Simulation summary

Q: What does LDA give for the AlGeSr(11-20) surface (P-6m2) (film thickness 6.5 Å)?
A: The density of electronic states g(E) within roughly 0.2 eV on either side of the Fermi level is 0.386 states/eV per atom.

Q: What does r²SCAN+rVV10 give for the (001) surface of CoWP (Pnma) (6.7 Å film)?
A: The density of electronic states g(E) within roughly 0.2 eV on either side of the Fermi level is 0.611 states/eV per atom.

Task: estimate the GGA-PBEsol result for the GeSbZr(101) surface (P4/nmm) (film thickness 13.8 Å).
Answer: density of electronic states g(E) within roughly 0.2 eV on either side of the Fermi level 0.360 states/eV per atom

Task: estimate the GGA-PBEsol result for the (111) facet of blue gold (AuIn<sub>2</sub>) (film thickness 3.8 Å) (remark: doubtful).
Answer: density of electronic states g(E) within roughly 0.2 eV on either side of the Fermi level 0.420 states/eV per atom

Q: What does LDA give for the alpha-tantalum metal(111) surface (film thickness 4.7 Å)?
A: The density of electronic states g(E) within roughly 0.2 eV on either side of the Fermi level is 0.858 states/eV per atom.

Q: What does WC give for CIn (P6<sub>3</sub>/mmc)?
A: The density of electronic states g(E) within roughly 0.2 eV on either side of the Fermi level is 0.445 states/eV per atom and the average band velocity magnitude at E<sub>F</sub> is 6.122 10⁵ m/s.

Q: What does rev-vdW-DF2 give for a (100) film of AgIn (film thickness ~7 Å, plane indexed on the ordered lattice, Al replacing the outermost In atoms) (remark: doubtful)?
A: The density of electronic states g(E) within roughly 0.2 eV on either side of the Fermi level is 0.373 states/eV per atom.

Q: What does optB86b-vdW give for the beta-elemental tin(100) surface (I4<sub>1</sub>/amd) (film thickness 8.7 Å)?
A: The density of electronic states g(E) within roughly 0.2 eV on either side of the Fermi level is 0.567 states/eV per atom.

Q: What does GGA-PBEsol give for As<sub>2</sub>CrFe (Pmc2<sub>1</sub>) (remark: doubtful)?
A: The density of electronic states g(E) within roughly 0.2 eV on either side of the Fermi level is 0.576 states/eV per atom and the electron spin polarization in an energy window around E<sub>F</sub> is -37.66 %.

Task: estimate the GGA-PBEsol result for the (11-20) surface of MnSiSb2 (P3m1) (6.0 Å film).
Answer: density of electronic states g(E) within roughly 0.2 eV on either side of the Fermi level 0.459 states/eV per atom, electron spin polarization in an energy window around E<sub>F</sub> 40.07 % and largest single-site spin moment (m<sub>max</sub>) 3.784 μ_B

Task: estimate the GGA-PBE result for the (110) surface of Fe2PtPd (P4/mmm) (5.8 Å film).
Answer: density of electronic states g(E) within roughly 0.2 eV on either side of the Fermi level 0.923 states/eV per atom, electron spin polarization in an energy window around E<sub>F</sub> -67.21 % and largest single-site spin moment (m<sub>max</sub>) 3.163 μ_B

Q: What does GGA-PBE give for a (110) film of AlCuIn (about 9 Å thick, with magnesium in place of the outermost indium) (remark: doubtful)?
A: The density of electronic states g(E) within roughly 0.2 eV on either side of the Fermi level is 0.356 states/eV per atom.

Q: What does LDA give for the (010) surface of Nb2Se3 (P21/m) (3.4 Å film)?
A: The density of electronic states g(E) within roughly 0.2 eV on either side of the Fermi level is 1.091 states/eV per atom.

Task: estimate the GGA-PBE result for the ordered Ge<sub>0.5</sub>Sn<sub>0.5</sub>C(11-20) surface (R3m) (film thickness 6.8 Å).
Answer: density of electronic states g(E) within roughly 0.2 eV on either side of the Fermi level 0.186 states/eV per atom

Task: estimate the GGA-PBE result for the HfMoSi(010) surface (Pnma) (film thickness 6.9 Å).
Answer: density of electronic states g(E) within roughly 0.2 eV on either side of the Fermi level 0.584 states/eV per atom

Q: What does r²SCAN give for CGeSi<sub>2</sub> (Pmn2<sub>1</sub>)?
A: The density of electronic states g(E) within roughly 0.2 eV on either side of the Fermi level is 0.164 states/eV per atom.

Q: What does GGA-PBEsol give for the CN<sub>2</sub>Zr<sub>3</sub>(001) surface (Immm) (film thickness 9.8 Å)?
A: The density of electronic states g(E) within roughly 0.2 eV on either side of the Fermi level is 0.424 states/eV per atom.

Task: estimate the GGA-PBE result for the NiPt(11-20) surface (P-6m2) (film thickness 5.4 Å).
Answer: density of electronic states g(E) within roughly 0.2 eV on either side of the Fermi level 1.760 states/eV per atom, electron spin polarization in an energy window around E<sub>F</sub> -65.58 % and largest single-site spin moment (m<sub>max</sub>) 0.900 μ_B

Task: estimate the PBE+D3 result for Cu<sub>3</sub>InO<sub>2</sub> (R-3m).
Answer: density of electronic states g(E) within roughly 0.2 eV on either side of the Fermi level 0.087 states/eV per atom

Q: What does r²SCAN+rVV10 give for Co<sub>2</sub>InZr<sub>2</sub> (P4/mbm)?
A: The density of electronic states g(E) within roughly 0.2 eV on either side of the Fermi level is 0.849 states/eV per atom.

Task: estimate the GGA-PBE result for the zirconium dodecaboride(001) surface (Fm-3m) (film thickness 11.1 Å).
Answer: density of electronic states g(E) within roughly 0.2 eV on either side of the Fermi level 0.166 states/eV per atom

Task: estimate the GGA-PBE result for the IrO<sub>4</sub>Rh(100) surface (Cmmm) (film thickness 6.4 Å).
Answer: density of electronic states g(E) within roughly 0.2 eV on either side of the Fermi level 0.870 states/eV per atom

Q: What does GGA-PBEsol give for the B20 AlPd(001) surface (film thickness 4.9 Å)?
A: The density of electronic states g(E) within roughly 0.2 eV on either side of the Fermi level is 0.539 states/eV per atom.

Q: What does r²SCAN+rVV10+SOC give for a (10-10) film of AuSn (about 12 Å thick, with cadmium in place of the outermost tin) (remark: doubtful)?
A: The density of electronic states g(E) within roughly 0.2 eV on either side of the Fermi level is 0.373 states/eV per atom.

Task: estimate the GGA-PBEsol result for a (111) film of Ag3Au (about 9 Å thick, with Sn for the outermost Au) (remark: doubtful).
Answer: density of electronic states g(E) within roughly 0.2 eV on either side of the Fermi level 0.247 states/eV per atom

Task: estimate the GGA-PBE result for GeNiPdSi (Pmn2<sub>1</sub>).
Answer: density of electronic states g(E) within roughly 0.2 eV on either side of the Fermi level 0.297 states/eV per atom

Task: estimate the PBE+D3(BJ) result for the (10-10) surface of CuBi (P63/mmc) (3.8 Å film).
Answer: density of electronic states g(E) within roughly 0.2 eV on either side of the Fermi level 0.194 states/eV per atom

Q: What does GGA-PBE give for the C<sub>4</sub>Si<sub>3</sub>W(11-20) surface (P3m1) (film thickness 7.8 Å)?
A: The density of electronic states g(E) within roughly 0.2 eV on either side of the Fermi level is 0.266 states/eV per atom.

Task: estimate the LDA result for the Al<sub>3</sub>Co(110) surface (P4/mmm) (film thickness 3.9 Å) (remark: doubtful).
Answer: density of electronic states g(E) within roughly 0.2 eV on either side of the Fermi level 0.998 states/eV per atom

Task: estimate the WC result for the Mo<sub>6</sub>W(100) surface (C2/m) (film thickness 9.0 Å).
Answer: density of electronic states g(E) within roughly 0.2 eV on either side of the Fermi level 0.818 states/eV per atom

Q: What does PBE+D4 give for θ-Al<sub>2</sub>Cu (I4/mcm)?
A: The density of electronic states g(E) within roughly 0.2 eV on either side of the Fermi level is 0.332 states/eV per atom.

Q: What does r²SCAN give for the BCSc(11-20) surface (P6<sub>3</sub>/mmc) (film thickness 7.3 Å)?
A: The density of electronic states g(E) within roughly 0.2 eV on either side of the Fermi level is 0.369 states/eV per atom.